Computed values

When the reaction CuCl* + Si* → Cu* + SiCl* on Cu(111) is calculated with optB88-vdW//rev-vdW-DF2 (remark: the same calculation in rev-vdW-DF2 missed its lab check; the saddle is only one stage's, and another may be higher; a lower minimum lies just before the saddle; DFT didn't follow the whole path; the top lies below the separated reactants or products), the reaction barrier referenced to the separately adsorbed reactants is -0.06 eV. When the reaction Mo((CH3)3CN)* + O* → Mo(CH3C(CH2)(CH3)N)* + OH* on Mo(110) is calculated with optB88-vdW//rev-vdW-DF2 (remark: the same calculation in rev-vdW-DF2 missed its lab check; a bond is so stretched that an adsorbate may be little more than its pieces; a ligand is bound by another atom than usual; the barrier may be far too high, as the path may not begin at the reactant's lowest pose), the reaction barrier referenced to the separately adsorbed reactants is 1.97 eV. When the reaction RhCl(PF3)2* + BH2* → Rh(PF3)2* + BH2Cl* on Rh(111) is calculated with r2SCAN+rVV10//rev-vdW-DF2 (remark: the same calculation in rev-vdW-DF2 missed its lab check; the slab's lower magnetic state isn't used; further bonds break past the saddle), the reaction barrier referenced to the separately adsorbed reactants is 0.62 eV. When the reaction H₂* + Cl* → HCl* + H* on Co/Si-terminated CoSi₂(110) is calculated with RPBE//rev-vdW-DF2, the reaction barrier referenced to the separately adsorbed reactants is 1.12 eV. We ran rev-vdW-DF2 on the reaction CH₂NC* + O* → CHNC* + OH* on the Ni(111) surface (remark: this method missed its lab check) and found that its reaction barrier referenced to the separately adsorbed reactants is 1.49 eV. When the reaction Rh(CH₃)(CO)₂* + H* → Rh(CO)₂* + CH₄* on the Al/Rh-terminated RhAl(110) surface is calculated with optB88-vdW//rev-vdW-DF2 (remark: the same calculation in rev-vdW-DF2 missed its lab check), the reaction barrier referenced to the separately adsorbed reactants is 0.81 eV. When the reaction WCl₆* + SiCl₃* → WCl₅* + SiCl₄* on the Si-terminated tetragonal WSi₂(112) surface is calculated with rev-vdW-DF2 (remark: this method missed its lab check; a lower path, on which other bonds change too, may exist; a much lower path may exist; DFT didn't follow the whole path; further bonds break past the saddle), the reaction barrier referenced to the separately adsorbed reactants is 2.23 eV. When the reaction Hf(NH₂)Cl₄* + H* → Hf(NH₂)Cl₃* + HCl* on the Hf/N-terminated HfN(100) surface is calculated with rev-vdW-DF2 (remark: this method missed its lab check; the program warned about an electronic state; close to its periodic image, so may depend on the cell's size; freeing the products takes more than this barrier; only an estimate, as no saddle converged; a reactant or product has no intact minimum), the reaction barrier referenced to the separately adsorbed reactants is 2.04 eV. When the reaction TiCpCl3* + H* → TiCpCl2* + HCl* on Al-terminated Al3Ti(110) is calculated with optB88-vdW//rev-vdW-DF2 (remark: the same calculation in rev-vdW-DF2 missed its lab check; only an estimate, as no saddle converged), the reaction barrier referenced to the separately adsorbed reactants is 0.92 eV. When the step RuCl₂* + H* → RuCl* + HCl* on RuAl(100) with Al termination is calculated with optB88-vdW//rev-vdW-DF2 (remark: the same calculation in rev-vdW-DF2 missed its lab check; only an estimate, as no saddle converged), the reaction barrier referenced to the separately adsorbed reactants is 1.60 eV. When the reaction Ru(Me-amd)2(CO)2* + O* → Ru(Me-amd)2(CO)* + CO2* on Ru(10-11) (Me-amd: N,N'-dimethylacetamidinate) is calculated with RPBE//rev-vdW-DF2 (remark: only an estimate, as no saddle converged), the reaction barrier referenced to the separately adsorbed reactants is 1.54 eV. When the reaction RhCl(PF3)2* + Si* → Rh(PF3)2* + SiCl* on Si-terminated MnP-type RhSi(011) (axes b < a < c) is calculated with optB88-vdW//rev-vdW-DF2 (remark: the same calculation in rev-vdW-DF2 missed its lab check; a lower minimum lies just before the saddle), the reaction barrier referenced to the separately adsorbed reactants is 0.40 eV. We ran r2SCAN+rVV10//rev-vdW-DF2 on NH₃* + Cl* → NH₂* + HCl* on the Si-terminated TiSi(210) surface (b < c < a) (remark: the same calculation in rev-vdW-DF2 missed its lab check; a lower minimum lies just before the saddle) and found that its reaction barrier referenced to the separately adsorbed reactants is 1.85 eV. We ran rev-vdW-DF2 on the reaction N₂H₄* + O* → NH₂NH* + OH* on the W(110) surface (remark: this method missed its lab check; the barrier may be too low, as DFT didn't follow the whole path) and found that its reaction barrier referenced to the separately adsorbed reactants is 0.60 eV. We ran RPBE//rev-vdW-DF2 on Al(CH₃CH(CH₂)CH₃)2(ad) + CoCl₂(ad) → Al(CH₃CH(CH₂)CH₃)2Cl(ad) + CoCl(ad) on CoAl(110) (Al/Co-terminated) (remark: the program warned about an electronic state; the barrier may be too low, as DFT didn't follow the whole path) and found that its reaction barrier referenced to the separately adsorbed reactants is 0.18 eV. We ran RPBE//rev-vdW-DF2 on the reaction Ir(acac)(CO)2* + O* → Ir(acac)(CO)* + CO2* on Ir(211) (acac: acetylacetonate) (remark: only an estimate, as no saddle converged) and found that its reaction barrier referenced to the separately adsorbed reactants is 1.97 eV.